DFT results

| Compound | Space group | System | Theory | Remark | Fermi contact term for ⁶⁹Ga [MHz] | b(⁶⁹Ga) (axial hf term, A∥ = a + 2b) [MHz] |
|---|---|---|---|---|---|---|
| wurtzite GaN | P63mc | Sr on Ga's site, charge +1, spin 1, about Cs symmetry, nucleus: Ga with 4 N at 1.92 to 1.96 Å, 1.96 Å from the atom with the most spin, mean of 2 alike | r2SCAN on HSE06 geometries | the isotropic part lacks core polarization; in a test radical the isotropic part was over 25% off the all-electron value | -43.8 | 1.08 |